First-principles data

Crystal; Symmetry; Theory; Density of states within about 0.4 eV of the Fermi level [states/eV per atom]
PSn; #160; DFT-LDA; 0.113